{"formula": "amorphous-phase InGaZnO4", "case": "O atom (bonded to 3 In and 1 Zn; 2.62 Å from the defect) at interstitial H (charge -1; as H on metal; nearest metals Ga at 1.6 Å, In at 2.1 Å, In at 2.7 Å, Zn at 3.3 Å and In at 3.4 Å)", "xc": "HSE06 on r2SCAN geometries", "remark": "such values missed their lab check; a learned potential made the glass; usually not the lowest form at this charge", "¹⁷O NMR quadrupolar coupling parameter C_Q [MHz]": 2.80}